Computed values

formula  system  functional  remark  thermochemical threshold energy at 0 K [eV]
the gas-phase dissociative electron attachment e⁻ + Nb(NtBu)F → Nb(NtBu)⁻ + F  -  r2SCAN-D4//ωB97X-D3(BJ)  not checked against measurements  5.30
gas-phase dissociative ionization e⁻ + MeCH=NH → CH3CHN + H⁺ + 2 e⁻  parent molecule: ethanimine  CCSD(T)//ωB97X-D3(BJ)  -  17.40
appearance of F⁺ from gaseous C<sub>6</sub>F<sub>12</sub>O under electron impact (co-products: CF<sub>3</sub>CFC(O)CF(CF<sub>3</sub>)<sub>2</sub> + 2 e⁻)  parent molecule: perfluoro(2-methyl-3-pentanone)  B2GP-PLYP-D3(BJ)//ωB97X-D3(BJ)  this method's mean absolute error is over its lab check's limit  21.87
gas-phase dissociative ionization e⁻ + AlMe3(SMe2) → AlMe2(SMe2)⁺ + CH3 + 2 e⁻  -  B2GP-PLYP-D3(BJ)//ωB97X-D3(BJ)  not checked against measurements  8.39